La₃Hf₂N₆ (I4/mmm, tetragonal) by DFT-r2SCAN → energy of formation -1.60 eV/atom
Mn2TeSe3 (P-3m1) by r²SCAN+rVV10 → energy of formation -0.61 eV/atom